When an O atom (bonded to 2 In and 1 Ga; 2.86 Å from the defect) at interstitial H (charge -1; as H on metal; nearest metals In at 1.8 Å, In at 2.1 Å, Ga at 2.9 Å, In at 3.6 Å and In at 3.7 Å) in amorphous In-Ga-Zn-O (In:Ga:Zn = 10:1:1) is calculated with LAK on r²SCAN geometries (remark: such values missed their lab check; a learned potential made the glass; usually not the lowest form at this charge), the ¹⁷O QCC (C_Q) is -3.59 MHz.

We ran optB86b-vdW on a 0°-aligned WSe2/WSe2 bilayer (bottom layer AbA, top layer BcB) (sites lettered from the bottom, anions in capitals) (remark: not checked against measurements) and found that its change in electrostatic potential from the bottom vacuum to the top vacuum is -50.8 mV, its rigid-layer shear mode frequency is 14.6 cm^-1, its ω_LBM (rigid layers) is 25.0 cm^-1, its EVB(K) − E_(VB−1)(K) is 58 meV and its mean on-site electrostatic potential of the top layer with respect to that of the bottom layer is -48.7 mV.

When an isolated pair of neutral Sn and Ir atoms (lowest electronic state found, spin-unrestricted) is calculated with scalar-relativistic r²SCAN, the net number of unpaired spins at a separation of 0.4 Å is 1, the net number of unpaired spins at a separation of 0.6 Å is 1, the net number of unpaired spins at a separation of 0.7 Å is 1, the net number of unpaired spins at a separation of 0.8 Å is 1, the net number of unpaired spins at a separation of 0.9 Å is 1 and the net number of unpaired spins at a separation of 1 Å is 1.

We ran r²SCAN+rVV10 on PH3 adsorbed on bare β-Si3N4(0001) (coverage 0.67 per nm², intact) (remark: the surface is metastable, as it has a lower form; at best metastable, as a reacted form is lower in r2SCAN+rVV10) and found that its deformation energy of the surface is 0.34 eV, its adsorbate deformation energy is 0.23 eV, its interaction energy of the deformed adsorbate and surface is -2.43 eV, its ΔEc,nl on adsorption (nonlocal dispersion term) is -0.19 eV, its ΔZPVE upon adsorption is 0.13 eV and its maximum adsorbate vibrational wavenumber (harmonic approximation) is 2558 cm^-1.

When adsorbed AlClF2 on Al-terminated Al3Ti(110) is calculated with optB88-vdW//rev-vdW-DF2 (remark: the same calculation in rev-vdW-DF2 missed its lab check), the Ead (negative = bound) is -2.21 eV and the formation energy ΔEf with respect to solid aluminum and gaseous HCl, HF and H2 is -6.02 eV.

When Ru(C2H5)Cl(CO)3_ads on ruthenium (0001) is calculated with rev-vdW-DF2 (remark: this method missed its lab check; a ligand is bound by another atom than usual), the E_form (ref. Ru(s), CH4(g), H2O(g), HCl(g), H2(g)) is 3.50 eV.

When Er at the Si position (Er_Si) in zinc-blende GeSi is calculated with DFT (r2SCAN), the number of unpaired spins in the +1 charge state (4f electrons not counted) is 0.0, the number of unpaired spins in the 0 charge state (4f electrons not counted) is 1 and the number of unpaired spins in the -1 charge state (4f electrons not counted) is 0.0.

We ran TASK on an O vacancy with added 2 H near the interface of amorphous HfO2 on amorphous SiO2 (0.3 Å into the amorphous HfO2 from interface 1) (remark: one site in one model; the same calculation in HSE06 missed its lab check) and found that its Et − Ev (+2/0), a-HfO2 is 2.36 eV and its Et − Ev (0/-2), a-HfO2 is 4.19 eV.

We ran r²SCAN-D4//ωB97X-D3(BJ) on gaseous Ti(NH2)⁺ (triplet, cation of: amidotitanium) (remark: the singlet is spin-contaminated, so the true gap is probably about twice this) and found that its singlet–triplet splitting ΔEST (singlet minus triplet, no ZPE) is 0.45 eV.

We ran DFT (r2SCAN) on an In atom (bonded to 5 O; to 6 O without the defect; 2.49 Å from the defect) at interstitial H (charge -1; as a hydroxyl; nearest metals In at 2.4 Å, Zn at 2.5 Å, In at 2.5 Å, In at 2.8 Å and In at 2.9 Å) in amorphous In-Ga-Zn-O (In:Ga:Zn = 4:1:1) (remark: not checked against measurements; a learned potential made the glass; metals trap two of the electrons, and in HSE06 such forms are almost never as stable as charge +1; includes a lasting rearrangement of the glass; without the cell's charged background, about 0.2 eV higher per unit of positive charge; with the core hole its sign may differ) and found that its initial-state In 1s core-level binding energy shift relative to the In average in the defect-free film is -0.17 eV and its defect-induced initial-state shift in the In 1s binding energy of the same atom is -0.36 eV.

When S at the O position neighboring a H interstitial defect (S_O–H_i) in beta-gallium sesquioxide (C2/m, no. 12) (charge +1, at a 3-fold site of O, C1 symmetry, local vibrational mode: the highest of 2, mainly a stretch of O-H) is calculated with RPBE at r²SCAN's lattice (remark: the structure may be metastable in r2SCAN; rough, as the stretch pulls hard on its neighbours), the wave number within the harmonic approximation is 3369 cm^-1.

We ran rev-vdW-DF2//r²SCAN+rVV10 on Ti(OiPr)4 adsorbed on bare InP(110) (coverage 0.51 per nm², intact) (remark: the same calculation in r2SCAN+rVV10 missed its lab check) and found that its energy of adsorption, negative when adsorption is favorable is -1.57 eV.

When tricarbonyl(trimethylenemethane)ruthenium adsorbed on a full inhibitor layer of butylphosphonic acid (bound by BuPO3H2 + OH* → PC4H10O3* + H2O; 4.5 per nm²) on hydroxylated m-ZrO2(-111) with 4.5 bridging OH/nm² (1.33 nm² cell) is calculated with transition-state theory on r²SCAN+rVV10 (remark: not checked against measurements; the reference layer relaxed to a lower form; with estimated vibrations), the Arrhenius activation energy Ea,des for desorption of the intact molecule, T = 250 °C is 0.50 eV, the log10 of the pre-exponential factor for molecular desorption in s⁻¹ at 250 °C is 17.6, the decadic logarithm of the molecular desorption rate constant in s⁻¹ at 150 °C is 11.6 and the decadic logarithm of the molecular desorption rate constant in s⁻¹ at 250 °C is 12.8.

When a Ru atom (in C8H10O2Ru; bonded to 6 C, and to 2 W of the surface) of reacted tricarbonyl(2,3-dimethylbutadiene)ruthenium (split into C8H10O2Ru (on W) and CO (on W)) on uncovered (110) face of tungsten (coverage 0.88 per nm²) is calculated with r²SCAN ΔSCF on r²SCAN+rVV10 geometries (remark: not checked against measurements; other products may be lower; less sure for a transition metal in a compound), the core-level Ru 3d5/2 binding-energy shift (relative to Ru bonded to 7 C in gaseous Ru(dmbd)(CO)3, after adding the adsorbate-free surface's work function) is -2.09 eV, the initial-state part of the Ru 3d5/2 shift (relative to Ru bonded to 7 C in gaseous Ru(dmbd)(CO)3, after adding the adsorbate-free surface's work function) is 0.48 eV and the final-state (screening) part of the Ru 3d5/2 shift (relative to Ru bonded to 7 C in gaseous Ru(dmbd)(CO)3, after adding the adsorbate-free surface's work function) is -2.57 eV.

We ran r²SCAN+rVV10 on La-substituted wurtzite GaN (8.33% cation-site substitution) (stress-free, one quasi-random Ga44La4N48 cell) (remark: this method missed its lab check) and found that its ε∞ perpendicular to c is 5.82 and its high-frequency dielectric constant parallel to the c axis is 5.95.

When the reaction O-H* + Hf(NO3)4 → O-Hf(NO3)3* + HNO3 at a full inhibitor layer of acetic acid (bound by AcOH + OH* → C2H3O2* + H2O; 3.4 per nm²) on amorphous SiO2 with 4.1 OH per nm² (1.45 nm² cell) is calculated with r²SCAN+rVV10 (remark: one patch of a glass that a learned potential made; the slab has a lower form), the min of the two reacting H-O distances at the TS is 1.16 Å, the longer of the two reacting H-O distances at the TS is 1.25 Å, the reacting hafnium–oxygen distance at the transition state, shortest of 3 is 2.20 Å and the longest reacting Hf–O distance at the TS (of 3) is 3.37 Å.